We ran rev-vdW-DF2 on HfMoSe₄ [P3̄m1] (ε_biax = -0.75% in the (0001) plane) and found that its density of states within about 0.4 eV of the Fermi level is 0.194 states/eV per atom. In experiments on PdCo (phase not stated), the ordered moment is 2 μB (for Co, neutron diffraction). When PdCo [R-3m] is calculated with revTPSS (remark: not the ground state), the density of states within about 0.4 eV of the Fermi level is 1.464 states/eV per atom and the largest spin moment on one atom is 1.908 μB. When Zr4SeTe7 [P3m1] is calculated with r²SCAN, the density of states within about 0.4 eV of the Fermi level is 0.263 states/eV per atom. When W₄Mo₃N₇ [P6̄m2] (ε_biax = -2.4% in the (112̄0) plane) is calculated with GGA-PBE, the density of states within about 0.4 eV of the Fermi level is 0.533 states/eV per atom.